DFT results

crystal, system, method, on-site force constant of Al (softest direction) [eV/Å²], on-site force constant of Al (intermediate direction) [eV/Å²], on-site force constant of Al (stiffest direction) [eV/Å²]
baddeleyite (zirconia), "Zr-site Al (AlZr), q = -1", DFT-PBEsol, 9.1, 10.6, 15.2